DFT results

Compound  Symmetry  Functional  B_0 [GPa]
Ag2ScGaSSe3  P1  PET-OMat-S (machine-learned potential)  50
SnPtCuSc  F-43m, No. 216  PBEsol  139
Pt2PdCs2Se4  Fmmm, No. 69  MACE-MPA-0 (machine-learned potential)  18
IrGe  Pnma  PBEsol  192
Ga2Rh3V  P4/mmm, No. 123  HSEsol  251
PbLi2GeS3Se  Cm, No. 8  PBEsol  42
CsIrSe2  R-3m  PBEsol  64
Sn2ZrS3Se3  P3m1, No. 156  HSE06+D3(BJ)  42
PdMg5  P4/mmm, No. 123  MACE-MPA-0 (machine-learned potential)  45
La2CdCu  P4/mmm  PET-OMat-S (machine-learned potential)  46
NbW2Mo  F-43m  PBEsol  277
RbCd4P2Bi  R-3m, No. 166  MACE-MPA-0 (machine-learned potential)  33